A nanosheet of InSiTe3 (C2/m) (1-layer) was studied in rVV10, where its ionization energy equals 5.35 eV.
The (11-20) surface of α-SrUO4 (thickness t = 7.8 Å) was studied in PBEsol, where its ionization energy equals 4.84 eV.
A nanosheet of ordered W0.25Mo0.75SeTe was studied in PBEsol (remark: doubtful), where its ionization energy equals 5.48 eV.
Within HSE06, the (010) surface of ordered Cd0.5Zn0.5O (Pna2_1) (thickness t = 13.7 Å) is found to have an ionization energy of 6.60 eV.
Within LDA, the (11-20) surface of RbTlZn2Sb2 (P-3m1) (thickness t = 6.8 Å) is found to have an ionization energy of 3.92 eV.
Within SOGGA, the (010) surface of ordered Cd0.25Zn0.75S0.5Se0.5 (Cm) (thickness t = 7.9 Å) is found to have an ionization energy of 5.80 eV.
The (010) surface of SrMn2F6 (C2/m) (thickness t = 8.1 Å) was studied in PBEsol (remark: not the ground state), where its ionization energy equals 4.35 eV.
Within HSE06, the (11-20) surface of LiTl2GaF6 (P-3m1) (thickness t = 11.7 Å) is found to have an ionization energy of 8.16 eV.
Within HSE06, the (010) surface of ordered InP0.5As0.5 (Pmc2_1) (thickness t = 7.3 Å) is found to have an ionization energy of 5.29 eV.
The (11-20) surface of InAl3BAs5 (R3m) (thickness t = 3.9 Å) was studied in HISS, where its ionization energy equals 5.97 eV.
The (100) surface of RbIO3 (Pmn2_1) (thickness t = 12.6 Å) was studied in MS1, where its ionization energy equals 6.01 eV.
A neutral silicon vacancy (VSi) in a sheet of SiAsS (supercell size: 36 atoms) was studied in SG4, where its ionization energy equals 5.40 eV.